Computed values

Formula	Space group	System	Method	Result
TiTaRe2Mo2	Imm2	at 20 GPa	r2SCAN meta-GGA	longest center-to-vertex distance in the Mo coordination polyhedron 2.543 Å; relative change in volume ΔV/V0 -6.460 %
W2Mo2Se3Te5	Cm	at 8 GPa	r2SCAN+rVV10	longest center-to-vertex distance in the Mo coordination polyhedron 2.689 Å; relative change in volume ΔV/V0 -11.79 %
Pt5IrMo2	#38	-	r2SCAN meta-GGA	longest center-to-vertex distance in the Mo coordination polyhedron 2.786 Å
Mo5AlTi	#42	pressurized to 3 GPa	r2SCAN meta-GGA	longest center-to-vertex distance in the Mo coordination polyhedron 2.730 Å; relative change in volume ΔV/V0 -1.328 %
MoNb10	#12	pressurized to 2 GPa	r2SCAN meta-GGA	longest center-to-vertex distance in the Mo coordination polyhedron 2.837 Å; relative change in volume ΔV/V0 -1.084 %
MoNb2O8	#35	pressurized to 5 GPa	r2SCAN meta-GGA	longest center-to-vertex distance in the Mo coordination polyhedron 1.890 Å; relative change in volume ΔV/V0 -2.931 %
MoO3	#63	uniaxial strain ε = -1% along [010]	r2SCAN+rVV10	longest center-to-vertex distance in the Mo coordination polyhedron 1.669 Å; average transverse strain 0.069 %
Co3MoSiGe3	#1	pressurized to 2.5 GPa	r2SCAN meta-GGA	longest center-to-vertex distance in the Mo coordination polyhedron 2.894 Å; relative change in volume ΔV/V0 -1.383 %
NiCo3Rh8Mo4	#8	+2% equibiaxial strain in (010)	DFT (PBEsol)	longest center-to-vertex distance in the Mo coordination polyhedron 2.817 Å; εzz (z normal to the (010) plane) -1.426 %
Nb2TaMo6	C2/m	-4.5% uniaxial strain along [100]	r2SCAN meta-GGA	longest center-to-vertex distance in the Mo coordination polyhedron 2.839 Å; average transverse strain 1.659 %
Fe2MoB4	#71	-1% equibiaxial strain in (001)	r2SCAN meta-GGA	longest center-to-vertex distance in the Mo coordination polyhedron 2.446 Å; εzz (z normal to the (001) plane) 0.543 %
W2MoCo3	Pmm2	at 3 GPa	r2SCAN meta-GGA	longest center-to-vertex distance in the Mo coordination polyhedron 2.917 Å; relative change in volume ΔV/V0 -1.027 %